Cd₂O₇P₂ (space group C2/m, monoclinic) (at 3 GPa) was studied in DFT (LDA), where its calculated minimum direct energy gap equals 3.602 eV.
Within DFT (r2SCAN), ordered In₀.₅Sc₀.₅N (space group P4̄m2, tetragonal) is found to have a calculated minimum direct energy gap of 2.317 eV.
cubic BaO₃Ti (space group Pm3̄m, cubic) was studied in PW91, where its calculated minimum direct energy gap equals 1.888 eV. As measured, BaO3Ti (Pm-3m) has a band gap of 3.41 eV (thermal gap from high-temperature equilibrium conductivity (above 600 C), conductivity minimum vs PO2).
NaLiBr2 (space group P4/mmm) (on the lattice of NaLiCl2) was studied in GW (G0W0@PBE), where its calculated minimum direct energy gap equals 7.633 eV.
ZnGaAlO4 (space group R3m) was studied in WC, where its calculated minimum direct energy gap equals 1.879 eV.
O₆PbSnTi₂ (space group P4/mmm, tetragonal) was studied in DFT (PBEsol), where its calculated minimum direct energy gap equals 1.037 eV.
Within GW (G0W0@PBE), ordered Sc₀.₅In₀.₂₅Al₀.₂₅N (space group P2/m, monoclinic) is found to have a calculated minimum direct energy gap of 2.719 eV.
Within GW (G0W0@PBE), LiNbO3-type GeO₃Zn is found to have a calculated minimum direct energy gap of 3.513 eV.
Within HSE06@PBE, Li₂Nb₂O₇Pb (space group I4/mmm, tetragonal) is found to have a calculated minimum direct energy gap of 4.136 eV.
Within PBEsol0, Rb₄S₄Sn (space group P4̄3m, cubic) is found to have a calculated minimum direct energy gap of 3.657 eV.
ordered Ge₀.₂₅Si₀.₇₅O₂ (space group C2, monoclinic) (+1.6% biaxial strain in the (001) plane) was studied in LAK, where its calculated minimum direct energy gap equals 5.557 eV.
Within HSE06@PBE, F₆K₂Sn (space group P3̄, trigonal) is found to have a calculated minimum direct energy gap of 7.728 eV.